We ran hybrid DFT (HSE06) on a Cl-for-Te substitution (6-fold site) in GeAs<sub>2</sub>Te<sub>4</sub> (space group No. 166) (1 of 16 replaced) (remark: doubtful: it includes the strain energy of another functional's geometry) and found that its energy of substitution is -0.1 eV.
We ran DFT-PBEsol on a Pb-for-Ag substitution in YbAgSe<sub>2</sub> (space group No. 19) (1 of 8 replaced) (remark: doubtful: two programs disagree under PBEsol) and found that its energy of substitution is -0.6 eV.
We ran DFT (r2SCAN) on S substituting for Cl (2-fold site) in KMnCl3 (space group I4/mcm) (1 in 24) and found that its energy of substitution is 2.8 eV.
We ran DFT-PBEsol on a Ca-for-Na substitution (site 1 of 2) in Na<sub>2</sub>AgPbCl<sub>6</sub> (space group No. 146) (1 of 8 replaced) and found that its energy of substitution is -3.4 eV.